At the r²SCAN+rVV10 level, the reaction Hf(NMe2)4 → C8H23HfN4* + H* (by C-H scission; Hf(NMe2)4 = tetrakis(dimethylamido)hafnium) at a full inhibitor layer of aniline (bound by aniline → C6H6N* + ½ H2; 4.3 per nm²), less one molecule per cell, on clean (110) surface of NiAl (slab cell with a surface area of 0.92 nm²) (remark: not checked against measurements; a product has no bond to the surface, and might desorb) shows an E(adsorbed products) − E(separated reactants) of 0.00 eV.
At the optB88-vdW//r²SCAN+rVV10 level, the reaction MoCl5 → MoCl4* + Cl* at a full inhibitor layer of bis(dimethylamino)dimethylsilane (bound by SiMe2(NMe2)2 → SiC6H17N2* + ½ H2; 2.0 per nm²), less one molecule per cell, on bare Mo(110) (1.54 nm² cell) (remark: not checked against measurements; other bonds change too) shows an E(adsorbed products) − E(separated reactants) of -6.66 eV.
According to optB88-vdW//rev-vdW-DF2, CCHCO* → CHC* + CO* on Ru(10-15) (remark: not checked against measurements) has a ΔE_r (each adsorbed species calculated separately) of -1.02 eV.
At the rev-vdW-DF2//r²SCAN+rVV10 level, the reaction [C5H7O2]* + Ru(C6H6)(chd) → [C5H7O2]Ru(C6H6)* + chd (Ru(C6H6)(chd) = (benzene)(1,3-cyclohexadiene)ruthenium) at a full inhibitor layer of acetylacetone (enol) (bound by Hacac + NH2* → C5H7O2* + NH3; 3.4 per nm²), less one molecule per cell, on a-Si3N4 with 4.3 NH2/nm² and 4.3 NH/nm² (slab cell with a surface area of 1.16 nm²) (remark: not checked against measurements; its edge-sharing tetrahedra may be unusually reactive; one patch of a glass that a learned potential made; the slab has a lower form) shows a reaction energy between isolated reactants and isolated products of 1.38 eV.
At the rev-vdW-DF2//r²SCAN+rVV10 level, the reaction RuO4 → RuO3* + O* at a full inhibitor layer of butylamine (bound by BuNH2 → C4H10N* + ½ H2; 6.1 per nm²) on Cu(111) (clean surface) (slab cell with a surface area of 1.48 nm²) (remark: not checked against measurements) shows an E(adsorbed products) − E(separated reactants) of -0.88 eV.
At the HSE06-D3(BJ)//r²SCAN+rVV10 level, the reaction O-H* + GeCl4 → O-GeCl3* + HCl on a-SiO2 in the dried state (surface concentration of free OH: 1.4/nm²) with Si sites that are strained and exposed (slab cell with a surface area of 1.45 nm²) (remark: not checked against measurements; one patch of a glass that a learned potential made; the slab has a lower form) shows an E(adsorbed products) − E(separated reactants) of -0.48 eV, a reaction energy between isolated reactants and isolated products of -0.17 eV and a desorption energy of the gaseous by-product of 0.31 eV.
According to RPBE//r²SCAN+rVV10, the reaction Br* + H* → HBr(g) (recombinative desorption) at two neighbouring rebonded atoms at a step's foot (Si-Br and Si-H) on otherwise clean Si(001)-2×1 with rebonded SB steps (4.73 nm² cell) (remark: not checked against measurements; a structure isn't fully relaxed; other bonds change too; the steps were kept buckled, though a level form with spins is lower in some methods) has a ΔE_rxn (separated products) of 2.57 eV.
At the rev-vdW-DF2//r²SCAN+rVV10 level, the reaction HfCp(NMe2)3 → Hf(C5H5)(NMe2)2* + NMe2* (HfCp(NMe2)3 = (cyclopentadienyl)tris(dimethylamido)hafnium) at a full inhibitor layer of benzotriazole (bound by benzotriazole → C6H5N3*; 2.0 per nm²) on W(110) (clean surface) (slab cell with a surface area of 1.48 nm²) (remark: not checked against measurements) shows an E(adsorbed products) − E(separated reactants) of 0.61 eV.